{"compound": "HfO2(-111) (monoclinic, fluorinated surface, 18.3 F/nm²)", "system": "reaction Hf* + 4 F* + pyridine(g) → Hf vacancy + HfF4(py)(g) (py = pyridine) at a top Hf atom (originally bonded to already come out onto the surface, 6.3 Å from its site, and has 6 F), with surface reconstruction, 1.31 nm² surface cell", "method": "rev-vdW-DF2//r2SCAN+rVV10", "remark": "not checked against measurements; the surface has many rebuilt forms, and lower ones may exist; the surface is metastable, as it has a lower form", "overall reaction energy per atom removed [eV]": 1.19}
{"compound": "substitutional Cl on the O site in amorphous Ga-Zn-O (Ga:Zn = 1:1)", "system": "O site, originally CN = 3 with r(O–Ga) = 1.84, 1.86 Å and r(O–Zn) = 1.94 Å", "method": "DD-PBE0", "remark": "a learned potential made the glass; not checked against measurements; one site in one model; includes a lasting rearrangement of the glass", "(1+/1-) level's depth below the conduction band minimum [eV]": 0.29}
{"compound": "non-defect Zn-O bond near the interface of a-In3GaZn2O8 covered by a-Al2O3", "system": "0.6 Å into the amorphous In3GaZn2O8 from interface 2, total charge 0, reaction: Zn-O + H2 → Zn-H + H-O", "method": "r2SCAN meta-GGA", "remark": "one path at one site in one model; may include a change elsewhere in the stack; the reactants have a lower arrangement; not checked against measurements", "initial-state energy, EIS, with the lone neutral site and H2 in the gas phase as the energy zero [eV]": 1.65}
{"compound": "Se + Bi system (two neutral atoms in free space)", "system": "lowest-energy state found, ratio of the interatomic potential to the unscreened nuclear repulsion", "method": "scalar-relativistic r2SCAN", "remark": "not checked against measurements; lacks spin-orbit coupling, which matters here", "screening function at r = 1.8 Å": 0.000252, "screening function at r = 2 Å": -2.39e-06, "screening function at r = 2.2 Å": -0.000127}
{"compound": "clean Si-Co-Si trilayer-terminated CoSi2(111)", "system": "F atom (in BF2; bonded to B; one of 2 alike) of reacted BF3 (split into BF2 (on Co) and F (on Si)), surface concentration Γ = 0.91 nm⁻²", "method": "RPBE ΔSCF on r2SCAN+rVV10 geometries", "remark": "its lab check passed, but had no case like this; other products may be lower", "F 1s core-electron binding energy (CEBE) from EF on a scale anchored to one measured line [eV]": 685.44}
{"compound": "pristine W(110)", "system": "tetrakis(dimethylamido)hafnium adsorbed on a full inhibitor layer of bis(dimethylamino)dimethylsilane (bound by SiMe2(NMe2)2 → SiC4H12N* + C2H6N*; 1.3 per nm²), lateral cell area: 1.48 nm²", "method": "rev-vdW-DF2//r2SCAN+rVV10", "remark": "not checked against measurements", "non-dissociative adsorption energy (negative if bound) [eV]": -0.64}
{"compound": "pristine p(2×2)-reconstructed Si(100) with buckled dimers", "system": "In atom (bonded to 3 C, and to Si of the surface) of intact adsorbed InMe3, surface concentration Γ = 0.85 nm⁻²", "method": "HSE06 ΔSCF on r2SCAN+rVV10 geometries", "remark": "its lab check passed, but had no case like this; its calibration, in a metal, may not carry over; at best metastable, as a reacted form is lower", "EB(In 3d5/2) (adsorbate-free surface E_vac = 0, calibrated to one experimental line) [eV]": 447.66}
{"compound": "a-Si3N4 with an areal density of 4.3 per nm² for NH2 and 4.3 per nm² for NH", "system": "reaction [C5H7O2]* + Hf(OiPr)4 → OiPr* + [C5H7O2]Hf(OiPr)3 (Hf(OiPr)4 = tetraisopropoxohafnium) at a full inhibitor layer of acetylacetone (enol) (bound by Hacac + NH2* → C5H7O2* + NH3; 3.4 per nm²), lateral cell area: 1.16 nm²", "method": "ωB97M-V//r2SCAN+rVV10", "remark": "not checked against measurements; from a constrained structure, not a true saddle; its edge-sharing tetrahedra may be unusually reactive; one patch of a glass that a learned potential made; the slab has a lower form", "TS energy relative to separated reactants [eV]": 3.97}
{"compound": "gas-phase reaction Zr(NEt2)(OMe)3 → ZrH(OMe)3 + EtN=CHMe", "method": "ωB97M(2)//PBE0-D3(BJ)", "remark": "not checked against measurements", "ΔrH(298 K) [kJ mol⁻¹]": 169.7}
{"compound": "on Ru(10-15), the step SiH3OC(CH3)(CHC(CH3)(O))(a) → acac(a) + SiH3(a)", "system": "acac: acetylacetonate", "method": "rev-vdW-DF2", "remark": "this method missed its lab check; it probably has a faster way to split; only an estimate, as no saddle converged; a reactant or product has no intact minimum", "Ea,app (from the gas-phase reactant) [eV]": -2.06}
{"compound": "TaSi2", "space_group": "P6222", "system": "randomly placed Ta vacancies, 3.2 per 100 lattice sites, or 10% of the Ta sites, atoms at rest, averaged over directions", "method": "r2SCAN + Kubo-Greenwood on PBEsol geometries", "remark": "not checked against measurements", "ρ_res [μΩ·cm]": 141, "residual electrical resistivity normalized by defect concentration [μΩ cm per % of sites]": 44}
{"compound": "gas-phase reaction W(CO)5(PEt3) → W(CO)4(PEt3) + CO", "method": "PBE0-D3(BJ)", "remark": "this method missed its lab check", "bond-breaking enthalpy at 298 K [kJ mol⁻¹]": 199.5, "ΔS of reaction at T = 298 K and p = 1 bar [J/(mol K)]": 160}
{"compound": "interfacial Si dangling bond (O₂Si back-bonds) at the Si(110)/SiO2 interface", "system": "1.4 Å into the amorphous SiO2 from interface 1, total charge 0, reaction: Si-H + HF → Si-F + H2", "method": "RPBE + transition-state theory with a kT/h prefactor", "remark": "one path at one site in one model; the products have a lower arrangement; not checked against measurements", "log10 of the reverse-reaction rate per second with zero-point vibrational energy correction, 125 °C": -9.7, "log10 of the reverse-reaction rate per second with zero-point vibrational energy correction, 400 °C": -0.2}
{"compound": "PH3(ads) → PH2(ads) + H(ads) on NiSi(111) with mixed Ni/Si termination", "method": "rev-vdW-DF2", "length of the breaking P-H bond in the transition state [angstrom]": 1.70, "magnitude of the TS imaginary frequency with the slab atoms held fixed [cm⁻¹]": 679, "net charge on the adsorbate at the saddle point (Bader partitioning) [e]": -0.18, "zero-point energy correction to the forward activation energy [eV]": -0.13}
{"compound": "CHCHCHCHCH adsorbed on Cu(111)", "method": "rev-vdW-DF2", "remark": "this method missed its lab check", "reaction energy of formation from gaseous CH4 and gaseous H2 [eV]": 6.70}
{"compound": "hexagonal La2O3", "space_group": "P-3m1", "system": "vacancy of O, charge +1, spin 1/2, on the O site with 6 La at a mean 2.73 Å, about D3d symmetry, nucleus: O with 4 La at 2.30 to 2.45 Å, 2.3 Å from the atom with the most spin, mean of 6 alike", "method": "r2SCAN on HSE06 geometries", "oxygen-17 quadrupole coupling constant (QCC) [MHz]": -0.45, "Voronoi spin population of the atom [electrons]": 0.005}